First-principles data

HSE12s+SOC gives the (100) surface of CaPdPtGe2 in I-4m2 (8.6 Å film) a vacuum work function of 4.0 eV.

r²SCAN gives Ag3Sc4Zr in P4/mmm an a of 3.329 angstrom and a unit-cell parameter c of 15.10 angstrom.